According to r²SCAN, the hafnium nickel germanide HfNiGe<sub>2</sub> (No. 31) has a volume per atom of 16.0 A^3/atom. At the r²SCAN level, Cs<sub>2</sub>VCl<sub>5</sub>Br (No. 107) shows a volume per atom of 31.0 A^3/atom.